Calculated properties

Q: What does DFT (LDA) give for a 2D form of nickel(II) selenide (+1% biaxial strain in its plane)?
A: The E_vac − EF is 4.84 eV.

Q: What does PBE+D3 give for ordered Sn0.5Ge0.25Si0.25 in P-4m2 (+1% biaxial strain in the (001) plane)?
A: The V/N is 28.8 Å³/atom.

Q: What does PBEsol+D3 give for γ-copper iodide in F-43m (-2.25% biaxial strain in the (111) plane)?
A: The directionally averaged hole effective mass (harmonic mean) is 0.433 m_e, the strain energy is 6.229 meV per atom and the mean in-plane stress (negative in compression) is -1.742 GPa.
Experimentally, unstrained CuI (F-43m) has a hole mass of 1.4 m_e (from emission band temperature shift, exciton-electron collision emission).

Task: estimate the DFT (LDA) result for Cu2AsBr in R3m.
Answer: lowest zone-centre optic mode frequency (negative when imaginary) 57.29 cm^-1

Task: estimate the DFT-PBEsol result for Ru2RhCo in Pmm2 (+2% biaxial strain in the (001) plane) (remark: doubtful).
Answer: strain energy 18.04 meV per atom

Q: What does DFT-PBEsol give for HfV3N4 in Pm-3m?
A: The incompressibility is 313 GPa.

Q: What does DFT-r2SCAN give for In2AlSb3 in P-3m1?
A: The density of electronic states g(E) within roughly 0.2 eV on either side of the Fermi level is 0.560 states/eV per atom, the Hill-averaged shear modulus GH is 16.35 GPa, the VRH Young's modulus is 44.81 GPa, the single-crystal elastic constant C11 is 77.57 GPa, the single-crystal elastic constant C12 is 45.60 GPa and the single-crystal elastic constant C13 is 50.64 GPa.

Task: estimate the SevenNet-l3i5 (machine-learned potential) result for CuInTe2 in R-3m.
Answer: enthalpy of formation -0.12 eV/atom
Experiment gives CuInTe2 (I-42d) a formation enthalpy of -107.1 kJ/mol, or -0.2775 eV/atom.

Q: What does DFT (LDA) give for TiOHCl in Pmm2 (+0.8% biaxial strain in the (001) plane)?
A: The net spin moment is 0.05 μ_B/atom.

Q: What does B3LYP give for antifluorite lithium telluride?
A: The calculated Eg^dir is 4.511 eV.

Task: estimate the DFT-r2SCAN result for FeNiB2 in Pmc2_1 (-2.25% uniaxial strain along [100]) (remark: doubtful).
Answer: density of electronic states g(E) within roughly 0.2 eV on either side of the Fermi level 0.312 states/eV per atom

Task: estimate the RPBE+D3 result for a sheet of BiSb3Te6 (remark: doubtful).
Answer: directionally averaged hole effective mass (harmonic mean) 0.514 m_e

Task: estimate the DFT-r2SCAN result for AgCuSn in I4/mmm.
Answer: calculated bandgap energy 0.00 eV

Q: What does DFT-PBE give for InAlNSb in R3m?
A: The V/N is 22.3 Å³/atom.

Q: What does DFT-PBE give for ZrSi4CGe4 in R3m?
A: The density of electronic states g(E) within roughly 0.2 eV on either side of the Fermi level is 0.461 states/eV per atom.

Q: What does PET-OMAD-S (machine-learned potential) give for ordered Hf0.5Zr0.5Se2 in P-4m2 (remark: without LO-TO splitting)?
A: The ω_max(Γ) is 236 cm^-1.